According to MS-B86bl, hexagonal ZrTiSn (space group P-62m, No. 189) has a V/N of 20.8 A^3/atom.
According to SevenNet-l3i5 (machine-learned potential), hexagonal dihafnium silicide (space group P-62m, No. 189) has a V/N of 19.1 A^3/atom.
At the r2SCAN meta-GGA level, trigonal LaAgSe<sub>2</sub>O<sub>8</sub> (space group P-3m1, No. 164) shows a V/N of 16.5 A^3/atom.
At the vdW-DF-C09 level, monoclinic Sn<sub>2</sub>TiS<sub>4</sub>TeSe (space group Cm, No. 8) shows a V/N of 24.2 A^3/atom.
At the r2SCAN meta-GGA level, monoclinic Cd<sub>2</sub>Hg<sub>2</sub>SeS<sub>3</sub> (space group Cm, No. 8) shows a V/N of 26.7 A^3/atom.
According to PET-OMat-S+D3(BJ) (machine-learned potential), monoclinic aluminium monotelluride (space group C2/m, No. 12) has a V/N of 30.3 A^3/atom.
According to DFT (PBEsol), cubic dimagnesium germanide has a V/N of 21.4 A^3/atom.
At the PET-OMat-S (machine-learned potential) level, hexagonal Ta<sub>2</sub>PtAl<sub>3</sub> (space group P6<sub>3</sub>/mmc, No. 194) shows a V/N of 15.6 A^3/atom.